First-principles data

Formula  Symmetry  Functional  Remark  r2SCAN H2(g) dissociative chemisorption barrier [eV]
tetragonal FeCo8(301) slab  I4/mmm, tetragonal  DFT-r2SCAN  on (301), nearest to Co  0.022